DFT results

Crystal; Symmetry; Case; Theory; Remark; Result; expt.
rhombohedral Ti2N (11-20) surface; #166; 7.5 Å film; PBEsol; -; E_surf 2.96 J/m^2; -
rhombohedral TaAl (10-10) surface; #166; 6.8 Å film; PBEsol; -; calculated bandgap 0.00 eV; bulk TaAl (phase not stated): band gap = 0 eV (metallic, no gap)
tetragonal Ti2NbN3 (001) surface; #139; 12.8 Å film; r2SCAN; -; "⟨dNN⟩ 2.087 Å; extent of the slab's atomic coordinates along the surface normal 10.89 Å; shortest interatomic contact 2.007 Å"; -
tetragonal HfZr3Si4S4; #107; As_Si defect, 25% As; PBE; -; calculated energy separation between the highest filled and lowest empty states 0.000 eV; -
cubic Ba2TiSnO6; #225; -; rigid-ion Morse (force field); -; volume 13.4 A^3/atom; -
tetragonal Al3NAs2 (100) surface; #119; 9.4 Å film; revTPSS; -; VBM depth below vacuum 4.74 eV; -
monoclinic SnSSe; #11; free-standing 2D crystal, 1 layer; revPBE+D3(BJ); -; VBM depth below vacuum 6.04 eV; -
orthorhombic Ga3AlAs3Sb; #38; Cd_Al defect, 1 in 4; PBEsol; -; substitutional energy 0.86 eV; -
trigonal MgZn5Se3Te3; #156; H_i⁰ defect, 36-atom cell; PBEsol; doubtful; "total spin moment per cell 0.154 μ_B; largest on-site spin moment 0.021 μ_B"; -
orthorhombic PdNiZn2 (110) surface; #47; 8.6 Å film; PBE; -; E_vac − EF 4.68 eV; -
Nb2CSn MAX phase; P63/mmc; B substituting for C, 1 in 8; PBEsol; doubtful; substitutional energy 0.12 eV; -
monoclinic MgB2Si2; #14; Si_Mg⁰ defect, 30-atom cell, from the pure elements; rSCAN; doubtful: it includes the strain energy of another functional's geometry; ΔEf 1.18 eV; -
orthorhombic Ga2AlAsSb2 (010) surface; #44; 8.5 Å film; LAK; doubtful: it includes the strain energy of another functional's geometry; E_surf 0.59 J/m^2; -
cubic V6CoNi; #200; -; AM05; -; average DOS within approximately ±0.4 eV of the Fermi level 1.097 states/eV per atom; -
MgSnS2; P4/mmm; (110) surface, 5.6 Å film; PBE; -; calculated smallest direct gap 1.518 eV; -
rhombohedral Ti3Nb2C2N3; #160; -; PBE; -; average DOS within approximately ±0.4 eV of the Fermi level 0.394 states/eV per atom; -
monoclinic InGa5P6; #8; -; PBEsol; -; calculated smallest direct gap 1.347 eV; -
tetragonal PbTiO3; #99; V_O⁰ defect (next to 1 Ti), 30-atom cell; PBEsol; -; "average outward relaxation of the first-neighbor shell around the defect 0.389 Å; maximum host-atom displacement Δr_max 0.509 Å"; -
wurtzite GeC (10-10) surface; #186; 11.2 Å film, hydrogen-capped; HSE06@PBE; -; calculated bandgap 3.51 eV; -
rhombohedral ordered Cd0.5Hg0.5Te (11-20) surface; #160; 9.2 Å film; LAK; -; VBM depth below vacuum 5.20 eV; -
L10 NiFe; P4/mmm; (101) surface, 12.3 Å film; r2SCAN; -; "average DOS within approximately ±0.2 eV of the Fermi level 0.721 states/eV per atom; near-EF spin polarization -59.63 %; largest on-site spin moment 3.120 μ_B"; -
tetragonal Fe5Rh4Co; #83; Pt_Fe defect (8-fold site), 20% Pt; PW91; doubtful: the average over energy may be far from the value at the Fermi level itself, and can even change the other way; "average DOS within approximately ±0.4 eV of the Fermi level 1.031 states/eV per atom; near-EF spin polarization -22.37 %"; -
trigonal ordered Ge1.5Si1.5C; #156; V_Ge⁰ defect (next to 1 C), 32-atom cell, from the pure elements; PBEsol; -; ΔEf -0.92 eV; -
orthorhombic CdMg3SeTeS2; #25; -; PBEsol; doubtful; hole effective mass (harmonic mean over directions) 0.667 m_e; -